First-principles data

Tl$_{2}$SrFeCl$_{6}$ (thallium strontium iron chloride) [P2$_{1}$/c] by r2SCAN+U+rVV10 => thallium 6s occupation number per atom 2.0, centre of gravity of the occupied Tl 6s states with respect to the top of the valence band -3.46 eV, thallium 6p occupation number per atom 0.8, iron 3d occupation number per atom 6.2, centre of gravity of the occupied Fe 3d states with respect to the top of the valence band -3.58 eV, chlorine 3p occupation number per atom 5.6